[rev-vdW-DF2] Pt3SeS5, Sb substituting for Pt (next to 6 S) in a sheet, 1 in 9 (remark: doubtful: it includes the strain energy of another functional's geometry): ΔE_sub = 0.81 eV